DFT results

compound  space group  case  functional  remark  result
TaWS₃Te  -  Br-for-Te substitution in a sheet, 1 out of 6  r2SCAN meta-GGA  -  density of states N(E) averaged over approximately E_F ± 0.4 eV 0.401 states/eV per atom
CrIr₃  Pm3̄m  Nb-for-Ir substitution, 4.17% Nb-doped  DFT (PBEsol)  -  density of states N(E) averaged over approximately E_F ± 0.4 eV 0.801 states/eV per atom; spin polarisation of the electronic states near the Fermi level 30.85 %; M_tot per cell 9.326 μB; highest spin moment of any atom 1.619 μB
Ti₁₀Si₇  P3̄1m  neutral O at an interstitial site, supercell size: 34 atoms  DFT (PBEsol)  -  density of states N(E) averaged over approximately E_F ± 0.4 eV 0.621 states/eV per atom
Sc4RhNi2Zn  R-3m  Ga substituting for Zn, 1 in 4  DFT (PBEsol)  -  density of states N(E) averaged over approximately E_F ± 0.4 eV 0.673 states/eV per atom
Sc4Pt2PdCu  R-3m  -  mBEEF  -  density of states N(E) averaged over approximately E_F ± 0.4 eV 0.576 states/eV per atom
HfZrNb₂Sn₂  I4mm  -  HSE06 hybrid DFT  -  density of states N(E) averaged over approximately E_F ± 0.4 eV 0.441 states/eV per atom
Y6AgAuZn4  I4/mmm  -  DFT-LDA  -  density of states N(E) averaged over approximately E_F ± 0.4 eV 0.806 states/eV per atom; energy of mixing ΔE_mix (reference states: Y₃AgZn₂ and Y₃AuZn₂, both in space group P4/mmm) -1.516 meV per atom
Sr₂Mg₆Sn₃  P31m  neutral Mg-on-Sn antisite, supercell size: 33 atoms  HSE06 hybrid DFT  -  density of states N(E) averaged over approximately E_F ± 0.4 eV 0.304 states/eV per atom
Ti₃ZnO  Cmcm  neutral Zn vacancy defect, supercell size: 30 atoms  r2SCAN meta-GGA  -  density of states N(E) averaged over approximately E_F ± 0.4 eV 0.717 states/eV per atom
Nb₃Ge₂  P4/mbm  neutral Ge-on-Nb antisite (6-fold site), supercell size: 30 atoms  r2SCAN+rVV10  -  density of states N(E) averaged over approximately E_F ± 0.4 eV 0.480 states/eV per atom
Ti₃Ta₂NbRu₆  I4mm  neutral Ta-on-Ti antisite (site 2 of 3), supercell size: 24 atoms  optPBE-vdW  -  density of states N(E) averaged over approximately E_F ± 0.4 eV 1.207 states/eV per atom
RuCo2CuAl4  R-3m  neutral Cu vacancy, 32-atom cell  optB86b-vdW  -  density of states N(E) averaged over approximately E_F ± 0.4 eV 0.538 states/eV per atom
Zr₃Ti₅PN₇  C222  middle dopant pair  HSE06 hybrid DFT  -  density of states N(E) averaged over approximately E_F ± 0.4 eV 0.374 states/eV per atom
Ta₂Nb₂V₃C₇  R3̄m  -  mBEEF  -  density of states N(E) averaged over approximately E_F ± 0.4 eV 0.459 states/eV per atom
Ru₂IrCo  P6̄m2  Ni-for-Ir substitution, 12.5% Ni-doped  HSE06 hybrid DFT  doubtful: the cells may be in different spin or electronic states, so their differences needn't come from the stated change  density of states N(E) averaged over approximately E_F ± 0.4 eV 0.635 states/eV per atom; spin polarisation of the electronic states near the Fermi level -8.19 %; M_tot per cell 25.41 μB; highest spin moment of any atom 2.368 μB
CrCo₃  Pm3̄m  W-for-Cr substitution, 1 out of 8  MS1  doubtful  density of states N(E) averaged over approximately E_F ± 0.4 eV 0.778 states/eV per atom; spin polarisation of the electronic states near the Fermi level -18.79 %; M_tot per cell 28.79 μB; highest spin moment of any atom 2.285 μB
SrNi₄O₈  R3̄m  N-for-Ni substitution (site 1 of 2), 6.25% N-doped  DFT (PBEsol)  doubtful: the cells may differ in a second way, such as a distortion that only some of them made, so their differences needn't come from the stated change  density of states N(E) averaged over approximately E_F ± 0.4 eV 0.501 states/eV per atom; highest spin moment of any atom 0.761 μB
Ni₃In₂Se₂  R3̄m  Te-for-Se substitution, 1 out of 8  SG4  -  density of states N(E) averaged over approximately E_F ± 0.4 eV 0.500 states/eV per atom
A15 V₃Al  -  Re-for-Al substitution, 25% Re-doped  HSE06 hybrid DFT  -  density of states N(E) averaged over approximately E_F ± 0.4 eV 0.836 states/eV per atom
Pd₂Si  P31m  Sb-for-Si substitution (site 2 of 2), 1 out of 9  DFT (PBEsol)  -  density of states N(E) averaged over approximately E_F ± 0.4 eV 0.188 states/eV per atom
GaSbSe₂Te  P3m1  -  DFT-LDA  -  density of states N(E) averaged over approximately E_F ± 0.4 eV 0.185 states/eV per atom
Y₃O  P6₃22  -  MS-B86bl  -  density of states N(E) averaged over approximately E_F ± 0.4 eV 1.131 states/eV per atom
γ′-TaCo₃  -  -  DFT-LDA  -  density of states N(E) averaged over approximately E_F ± 0.4 eV 1.165 states/eV per atom
La4Te7  Cmm2  Se substituting for Te (5-fold site), 1 in 21  HISS  -  density of states N(E) averaged over approximately E_F ± 0.4 eV 0.122 states/eV per atom
NiBi₂  Pa3̄  -  r2SCAN+SOC  -  density of states N(E) averaged over approximately E_F ± 0.4 eV 0.522 states/eV per atom
Hf₂CSe  R3m  Sn-for-Hf substitution (site 1 of 2), 1 out of 14  DFT (PBEsol)  -  density of states N(E) averaged over approximately E_F ± 0.4 eV 0.216 states/eV per atom
Ta4Nb2C3  P3m1  P substituting for C (site 1 of 3), 1 in 12  r2SCAN+SOC  -  density of states N(E) averaged over approximately E_F ± 0.4 eV 0.314 states/eV per atom
Rb₂OsF₆  Fm3̄m  neutral F interstitial, supercell size: 36 atoms  OFR2  -  density of states N(E) averaged over approximately E_F ± 0.4 eV 0.365 states/eV per atom; spin polarisation of the electronic states near the Fermi level -85.12 %; M_tot per cell 7 μB; highest spin moment of any atom 1.686 μB
Ba₂SrSn₂Sb₄  C2/m  Si-for-Sb substitution (7-fold site), 1 out of 16  DFT (PBEsol)  -  density of states N(E) averaged over approximately E_F ± 0.4 eV 0.342 states/eV per atom
MoRu₄Ni₃  Pmm2  Mn-for-Ru substitution (next to 4 Mo, 4 Ni and 4 Ru), 1 out of 16  DFT (PBEsol)  -  density of states N(E) averaged over approximately E_F ± 0.4 eV 1.177 states/eV per atom; spin polarisation of the electronic states near the Fermi level 1.16 %; M_tot per cell 0.957 μB; highest spin moment of any atom 1.262 μB
CaScPt₂Ga₂  P3̄m1  -  TM  -  density of states N(E) averaged over approximately E_F ± 0.4 eV 0.583 states/eV per atom
WRuNi₂  I4̄m2  Au-for-Ru substitution, 1 out of 8  vdW-DF2  -  density of states N(E) averaged over approximately E_F ± 0.4 eV 0.901 states/eV per atom